We ran DFT (r2SCAN) on K2HgSnS4 (C2) and found that its mean distance from the K site to its first shell of neighbours is 3.378 Å.
When K4RuO4 (C2/m) is calculated with DFT (r2SCAN), the mean distance from the K site to its first shell of neighbours is 2.742 Å.